Calculated properties

Calculations on KTlTcF6 (P-31c) with r2SCAN yield an electron density-of-states effective mass of 19 m_e, an effective density of states in the conduction band at 300 K of 2e+21 cm^-3, a spacing of the two lowest conduction bands in the spin channel of the CBM of 0.00 eV, an effective mass of a hole (m*_h) of 14 m_e, a hole DOS effective mass of 14 m_e and a valence-band effective DOS at 300 K of 1.3e+21 cm^-3.

Calculations on RbEuPS4 (P21/m) with r2SCAN+rVV10 yield an electron effective mass along [010] of 0.61 m_e, a m_e* at 12° from [10−1] of 0.85 m_e and a m_e* at 9° from [101] of 1.3 m_e.

Calculations on Sc3HfCu4 (R-3m) with r2SCAN yield an imaginary part of the interband dielectric function at 0.5 eV of 71, an imaginary part of the interband dielectric function at 0.75 eV of 43, an imaginary part of the interband dielectric function at 1 eV of 19, an imaginary part of the interband dielectric function at 1.25 eV of 12, an imaginary part of the interband dielectric function at 1.5 eV of 9.4 and an imaginary part of the interband dielectric function at 2 eV of 8.6.

Calculations on La8Sb3PTe4 (R-3m) with r2SCAN+rVV10 yield an antimony 5p band centre (filled states only, Fermi level at zero) of -2.40 eV, an occupation n_3p per P atom of 3.8, a phosphorus 3p band centre (filled states only, Fermi level at zero) of -2.69 eV, an occupation n_5s per Te atom of 1.6, a tellurium 5s band centre (filled states only, Fermi level at zero) of -11.98 eV and an occupation n_5p per Te atom of 4.4.